We ran r²SCAN on intermetallic Ba4Zn4Al (#86) and found that its D(E_F) is 0.87 per eV per atom.
When C9H10ClNO5S (#2) is calculated with r2SCAN+rVV10, the average Bader volume of C is 9.6 Å3, the average Bader volume of H is 5.3 Å3, the average Bader volume of O is 16.6 Å3, the average Bader volume of N is 6.7 Å3, the average Bader volume of S is 15.9 Å3 and the average Bader volume of Cl is 27.6 Å3.
We ran r²SCAN on intermetallic Y7Co3 (#4) and found that its avg. Bader charge (Y) is 1.04 e and its avg. Bader charge (Co) is -2.43 e.
We ran r2SCAN+U on Li2FeSiO4 (#62) and found that its main component V_zz of the EFG tensor at Si is -0.36 ×10²¹ V/m² and its Si quadrupolar asymmetry parameter η_Q is 0.23.
When Sr2CaSbO6 (#12) is calculated with HSE, the calculated bandgap energy is 0.29 eV.
When intermetallic NbPt4 (#74) is calculated with r²SCAN, the CIELAB lightness is 83, the color coordinate a* is 0.00, the CIELAB b* (+ yellow, − blue) is -1 and the C*_ab is 1.
We ran r²SCAN on Cd2UTcO8 (Cmmm) and found that its energy separation to the next valence band of the same spin is 1.29 eV.
We ran r²SCAN on potassium uranium oxide (K2U2O7) (#14) and found that its calculated lowest direct energy gap with spin–orbit effects is 1.55 eV.
We ran r²SCAN on intermetallic Ta6Nb5Al (#71) and found that its volume per atom is 17.8 Å³/atom.
We ran r²SCAN on potassium lithium niobium fluoride (K3Li2NbF9) (#164) and found that its ab-plane hole mass is 18 m₀.
We ran r²SCAN on intermetallic Ta6Mn5Ru (#71) and found that its interband ε_2 averaged over 800–2500 nm is 13.
We ran r2SCAN+rVV10 on Sr4N2Cl5 (#71) and found that its calculated bandgap energy is 0.60 eV.
We ran r²SCAN on scandium molybdenum iridium boride (Sc2MoIr5B2) (#127) and found that its resistivity–mean free path product along the worst axis is 48.2 ×10⁻¹⁶ Ω m².
We ran r2SCAN+rVV10 on cesium potassium silver antimonide (CsK2Ag3Sb2) (#166) and found that its electron effective mass in the ab plane is 0.22 m₀ and its c-axis electron effective mass is 0.66 m₀.
We ran r2SCAN+rVV10 on the 121Sb Mössbauer spectrum of InSb2Te4 (Cmcm) and found that its δ_IS (Sb, rel. to InSb) is -5.78 mm/s, its quadrupole coupling eQV_zz at the Sb site is -2.06 mm/s, its main component V_zz of the EFG tensor at Sb is 4.70 ×10²¹ V/m² and its Sb quadrupolar asymmetry parameter η_Q is 0.12.
We ran r2SCAN+rVV10 on CsRbGeTe2Se (#12) and found that its magnitude of the Rb quadrupole coupling constant is 7.76 MHz, its maximum rubidium nuclear quadrupole resonance (NQR) frequency is 4.02 MHz, its main component V_zz of the EFG tensor at Ge is -7.63 ×10²¹ V/m², its Ge quadrupolar asymmetry parameter η_Q is 0.70, its magnitude of the Ge quadrupole coupling constant is 36.2 MHz and its maximum germanium nuclear quadrupole resonance (NQR) frequency is 5.78 MHz.
We ran r2SCAN+rVV10 on C17H14O5S (P-1) and found that its m_e* is 3.90 m₀.
When intermetallic HfIn2 (#62) is calculated with r²SCAN, the CIELAB lightness is 78, the color coordinate a* is 1, the CIELAB b* (+ yellow, − blue) is 0.00 and the C*_ab is 1.
When intermetallic FePtAl2 (#123) is calculated with r²SCAN, the N_3d(E_F) of Fe in states/(eV·Fe atom) is 0.40, the N_5d(E_F) of Pt in states/(eV·Pt atom) is 0.19 and the N_3p(E_F) of Al in states/(eV·Al atom) is 0.18.
When magnesium rhodium silicide (MgRh6Si4) (#187) is calculated with r²SCAN, the plasma frequency is 3.43 eV, the √⟨v_F²⟩ is 4.38 ×10⁵ m/s, the resistivity–mean free path product (ρλ) is 19.5 ×10⁻¹⁶ Ω m², the smallest principal plasma frequency is 3.26 eV, the Drude plasma energy (maximum over directions) is 3.75 eV and the product of bulk resistivity and mean free path (ρ_0λ) along the optimal axis is 16.4 ×10⁻¹⁶ Ω m².
We ran r²SCAN on intermetallic TiNi6In (#123) and found that its 5p-projected electron count per In site in the occupied bands is 2.5 and its occupied In 5p band center relative to the Fermi level is -4.10 eV.
We ran r2SCAN+U on calcium manganese oxide (CaMn4O8) (#2) and found that its E_above_hull is 43 meV/atom and its volumetric mass density is 3.91 g/cm3.
We ran r2SCAN shifted to the HSE06 gap on yttrium indium oxide (YInO3) (#194) and found that its optical absorption edge at 1 μm⁻¹ (direct transitions only) is 3.96 eV, its calculated onset–gap separation (E_onset − E_gap) is 0.38 eV, its optical absorption edge at 10 μm⁻¹ (direct transitions only) is 4.63 eV, its direct absorption coefficient at 589 nm is 0.00 per μm and its ideal solar cell efficiency η (thickness L = 0.5 μm, direct absorption) is 0.0 %.
We ran r²SCAN on LiLa2CuO2S2 (#115) and found that its ab-plane hole mass is 0.96 m₀ and its m*_h,∥c is 6.1 m₀.
We ran r2SCAN+U on lithium nickel fluoride (LiNiF4) (#12) and found that its m_e* is 1.80 m₀.
When CrP2S6 (#146) is calculated with r2SCAN+rVV10, the calculated E_CBM − E_VBM in the gapped spin channel is 2.19 eV.
We ran r2SCAN+rVV10 on rubidium chromium uranium telluride (Rb2Cr2UTe6) (#12) and found that its calculated bandgap energy is 0.29 eV.
When indium niobium oxide (InNbO4) (#63) is calculated with r²SCAN, the valence-band separation E_v1 − E_v2 is 0.25 eV.
We ran r2SCAN+U on copper zinc tin oxide (CuZnSnO4) (#74) and found that its average Bader volume of Cu is 9.2 Å3, its average Bader volume of Zn is 11.1 Å3, its average Bader volume of Sn is 9.7 Å3 and its average Bader volume of O is 12.7 Å3.
We ran r2SCAN+rVV10 on PtSeO3 (P21/m) and found that its E_above_hull is 79 meV/atom, its cohesive energy is 4.10 eV atom⁻¹, its volumetric mass density is 7.35 g/cm3 and its formation energy with SOC is -0.615 eV atom⁻¹.
When Li4MnV3(PO4)4 (Pm) is calculated with r2SCAN+U, the magnetic moment is 0.07 μ_B/atom.
When thallium yttrium oxide (TlY3O6) (#148) is calculated with r²SCAN, the formation energy from the elements is -3.07 eV atom⁻¹.